When AsVSe4 in P-6m2 is calculated with PBE+D3(BJ), the volume is 20.9 Å³ per atom.

When scandium arsenide in Fm-3m (on the lattice of ScP) is calculated with PBEsol, the Poisson's ratio (Hill average) is 0.284, the longitudinal speed of sound in a polycrystal is 6.328 km/s, the transverse speed of sound in a polycrystal is 3.476 km/s and the elastic Debye temperature is 439.1 K.

We ran PBE on MoRu9 in P-6m2 (-1% biaxial strain in the (0001) plane) and found that its calculated band gap is 0.00 eV.

When a freestanding sheet of SnSSe (+2.4% biaxial strain in its plane) is calculated with HSE06, the calculated band gap is 1.86 eV.